## SnRhHfLi in F-43m, no. 216
PET-OMAD-S (machine-learned potential) results
formation energy per atom: -0.73 eV atom⁻¹

## Pb2SnSi in R3m, no. 160
DFT-r2SCAN results
elastic stiffness constant C33: 73.20 GPa
elastic stiffness constant C44: 18.33 GPa
maximum zone-centre vibrational frequency of the computational cell: 281.7 cm⁻¹
Hill-averaged Poisson ratio: 0.284
polycrystalline longitudinal sound velocity: 3.119 km s⁻¹
isotropic aggregate VS: 1.713 km s⁻¹

## NiGeSb in R-3m, no. 166
DFT-r2SCAN results
density of states within about 0.2 eV of the Fermi energy: 0.307 states/eV per atom
direction-averaged Drude plasma frequency: 5.060 eV
basal-plane Drude plasma energy ħω_p: 5.546 eV
free-carrier plasma energy in the c direction: 3.910 eV
ρ × λ (directional average): 15.71 10⁻¹⁶ Ω m²
in-plane ρλ product: 13.11 10⁻¹⁶ Ω m²

## Na2CdCl2Br2 in I4/mmm
DFT-r2SCAN results
direction-averaged hole mass mh (harmonic mean): 1.580 mₑ

## InGa3As4 in Pmm2
DFT-HSE06 results
volume: 24.2 Å³ per atom

## Sc3Bi2 in R-3m
DFT (LDA) results
volume: 25.4 Å³ per atom

## Mo2AuC in R-3m, on the lattice of Nb2AuC
DFT-PBEsol results
electron-phonon resistivity at 300 K: 42.9 μΩ·cm

## SnSc4SiO4 in Cmmm, no. 65
optPBE-vdW results
density of states within about 0.4 eV of the Fermi energy: 0.218 states/eV per atom

## Ga3InAs3N in Pm, no. 6, uniaxial [001] strain of +3.6%, laterally clamped
DFT-PBEsol results
lowest q = 0 optical phonon frequency ν_opt (minus sign if imaginary): 54.11 cm⁻¹

## Sc4CSeS2 in P2/m
DFT-HSE06 results
remark: doubtful: it includes the strain energy of another functional's geometry
formation energy per atom: -1.71 eV atom⁻¹

## Ru5Mo3 in P-6m2, no. 187
MS2 results
density of states within about 0.2 eV of the Fermi energy: 0.895 states/eV per atom

## La3Tl2 in Immm
rev-vdW-DF2 results
density of states within about 0.4 eV of the Fermi energy: 1.105 states/eV per atom